Simulation summary

| compound | symmetry | system | functional | remark | result |
|---|---|---|---|---|---|
| InGaZnO4 | P2/m, No. 10 | N_O–N_O center, row-ordered Ga/Zn, charge state -1, S = 1/2, at the O site (2 Ga + 2 Zn, average distance 2.03 Å) and the O site (2 Ga + 2 Zn, average distance 2.03 Å), approximately C1 symmetry | PBEsol on HSE06 geometries | - | total spin-up minus spin-down population of the Ga atoms -0.01 electrons; total spin-up minus spin-down population of the In atoms 0.00 electrons; total spin-up minus spin-down population of the N atoms 0.74 electrons; total spin-up minus spin-down population of the O atoms 0.21 electrons; total spin-up minus spin-down population of the Zn atoms 0.06 electrons |
| wurtzite GaN | P63mc, No. 186 | V_Ga–Mn_Ga center, net charge 0, electron spin 5/2, roughly Cs local symmetry | PBEsol on HSE06 geometries | may be spin-contaminated; not a gapped ground state in this method | total spin-up minus spin-down population of the Ga atoms 0.15 electrons; total spin-up minus spin-down population of the Mn atoms 2.72 electrons; total spin-up minus spin-down population of the N atoms 2.12 electrons |
| beta-Ga2O3 | - | Re_Ga, charge state +3, total spin 1/2, Ga site with CN = 6 (avg. Ga–O 2.00 Å), point group ≈ Cs | DD-PBE0 on HSE06 geometries | - | total spin-up minus spin-down population of the Ga atoms 0.04 electrons; total spin-up minus spin-down population of the O atoms 0.21 electrons; total spin-up minus spin-down population of the Re atoms 0.75 electrons |
| c-Si | - | Mn_i–Ga_Si center, spin-5/2 defect with charge +1 in a roughly C_3v configuration | DD-PBE0 on HSE06 geometries | - | total spin-up minus spin-down population of the Ga atoms 0.07 electrons; total spin-up minus spin-down population of the Mn atoms 3.88 electrons; total spin-up minus spin-down population of the Si atoms 1.05 electrons |
| zinc-blende GaP | F-43m | Ge on P's site, charge 0, spin 1/2, about C1 symmetry | DD-PBE0 on HSE06 geometries | sensitive to the k-mesh | total spin-up minus spin-down population of the Ga atoms 0.23 electrons; total spin-up minus spin-down population of the Ge atoms 0.22 electrons; total spin-up minus spin-down population of the P atoms 0.55 electrons |
| monoclinic ZrO2 | P21/c | Ga on Zr's site next to N on O's site, charge +3, spin 1/2, on the O site with 3 Zr at a mean 2.09 Å, about C1 symmetry | PBEsol on HSE06 geometries | - | total spin-up minus spin-down population of the Ga atoms 0.02 electrons; total spin-up minus spin-down population of the N atoms 0.47 electrons; total spin-up minus spin-down population of the O atoms 0.45 electrons; total spin-up minus spin-down population of the Zr atoms 0.06 electrons |
| MgO | Fm-3m, No. 225 | Ga_Mg–Ga_Mg center, q = +1, S = 1/2, approximately C_2v symmetry | HSE06 | this charge is never the stable one | total spin-up minus spin-down population of the Ga atoms 0.38 electrons; total spin-up minus spin-down population of the Mg atoms 0.10 electrons; total spin-up minus spin-down population of the O atoms 0.52 electrons |
| rutile SnO2 | P42/mnm, No. 136 | N_O–Ga_Sn center, q = -1, S = 1/2, approximately C_2v symmetry | PBEsol on HSE06 geometries | - | total spin-up minus spin-down population of the Ga atoms -0.01 electrons; total spin-up minus spin-down population of the N atoms 0.87 electrons; total spin-up minus spin-down population of the O atoms 0.14 electrons; total spin-up minus spin-down population of the Sn atoms -0.01 electrons |